Sr<sub>2</sub>Cu<sub>2</sub>CoO<sub>2</sub>Se<sub>2</sub> (I4/mmm, tetragonal), (100) facet, 5.8 Å film by HSE06 -> max. atomic spin moment m<sub>s</sub> 2.541 μB